First-principles data

| Crystal | Space group | Method | Remark | Bulk modulus [GPa] | lab value |
|---|---|---|---|---|---|
| In3Ga4AlSe8 | P3m1, no. 156 | PET-OMat-S+D3(BJ) (machine-learned potential) | - | 30 | - |
| Fe6Co5Ni | Cmmm, no. 65 | EAM (force field) | - | 178 | - |
| Al3InGa2P2Sb4 | C2, no. 5 | PBEsol | - | 60 | - |
| ordered Sn0.125Si0.875C | F-43m, no. 216 | GFN1-xTB (tight binding) | - | 198 | - |
| ordered GeS1.5Se0.5 | R-3m, no. 166 | r²SCAN | - | 57 | - |
| Hf2ZrS6 | C2/m | PET-OMAD-S+D3(BJ) (machine-learned potential) | - | 49 | - |
| TiCuAl4 | I4/mmm, no. 139 | PET-OMAD-S (machine-learned potential) | - | 81 | - |
| Bi4Sb2Te9 | Cm, no. 8 | PET-MAD-S 1.6+D3(BJ) (machine-learned potential) | - | 28 | - |
| HfZrSiGeO8 | I-4m2, no. 119 | SevenNet-l3i5+D3(BJ) (machine-learned potential) | - | 212 | - |
| InGa4As2P3 | P1, no. 1 | GFN1-xTB (tight binding) | - | 67 | - |
| ReCoP | Pnma, no. 62 | SevenNet-l3i5 (machine-learned potential) | - | 287 | - |
| ordered CdSe0.5S0.5 | P-4m2, no. 115 | PBE | - | 50 | - |
| In2GaAsP2 | Cc, no. 9 | PET-OMat-S (machine-learned potential) | - | 58 | - |
| Lu2Si4TaNbO16 | P-4m2 | PBEsol | - | 223 | - |
| YNbO4 | P2/c, no. 13 | PBEsol | - | 161 | - |
| Te | Pm-3m, no. 221 | PBE+D3 | - | 55 | Te (P3121): bulk modulus = 23 GPa (298 K) |
| InGa3N4 | P-43m | SevenNet-l3i5+D3(BJ) (machine-learned potential) | - | 165 | - |
| NaLi5 | P-62m, no. 189 | PBEsol | - | 12 | - |
| TaW3 | Cmmm, no. 65 | PBEsol | - | 298 | - |
| Cs3K3ZnSe4 | P63mc, no. 186 | PET-OMat-S (machine-learned potential) | - | 16 | - |
| MgCd2Zn2Te5 | Imm2, no. 44 | SevenNet-l3i5 (machine-learned potential) | - | 38 | - |
| ordered W0.5Mo0.5Si2 | P21/m, no. 11 | PET-OMAD-S (machine-learned potential) | - | 209 | - |
| SnSi5 | Imm2, no. 44 | PBEsol | - | 82 | - |
| SnSi2N4 | Pm | PBEsol | - | 145 | - |
| ordered MgSe0.5S0.5 | Cm, no. 8 | LDA | - | 55 | - |
| LaTiGe2 | Cmcm | SevenNet-l3i5 (machine-learned potential) | - | 81 | - |
| Hf4NbC3N2 | Imm2, no. 44 | PBEsol | - | 277 | - |
| In4P2AsSb | Pmm2, no. 25 | PET-MAD-S 1.6+D3(BJ) (machine-learned potential) | - | 58 | - |
| Ni3Al5 | P4/mmm, no. 123 | EAM (force field) | doubtful: it relaxed to a cell whose proportions differ from the given one's by over 8% | 91 | - |
| GaAlAsP | I212121 | LDA | - | 83 | - |
| Fe2CoNi | P4/mmm, no. 123 | EAM (force field) | - | 157 | - |
| Sn3PtSe8 | R-3m, no. 166 | PET-OMat-S (machine-learned potential) | - | 31 | - |